Simulation summary

bare Cu(111) vs. a-SiO<sub>2</sub> (4.1 OH/nm²), initial uptake of TaCl5 after the inhibitor (dimethylamino)trimethylsilane (100 Pa; a full layer wherever it stays), partial pressure of the precursor: 10 Pa by transition-state theory on optB88-vdW//r²SCAN+rVV10 (no better than guessing on published processes) (remark: r2SCAN+rVV10 missed its lab check on sticking probabilities; first steps on ideal surfaces, not a film's selectivity; one patch of a glass that a learned potential made; the limits are for a further step that takes 1 s or no time; the slab has a lower form; this approach missed its lab check on selectivity) -> lower bound on log10(r<sub>uptake</sub> on Cu(111) / r<sub>uptake</sub> on SiO<sub>2</sub>) at 250 °C 6.7, maximum log10 ratio of uptake rates, Cu(111) over SiO<sub>2</sub>, at 250 °C (upper bound) 11.5